formula  symmetry  case  theory  result
TaWCN  Pmm2  phosphorus substituting for carbon, on 1 of 8 sublattice sites  MACE-MPA-0 (machine-learned potential)  substitution energy 0.58 eV
Cd5S4Se  Imm2  -  PBEsol  atomic volume 25.2 Å^3/atom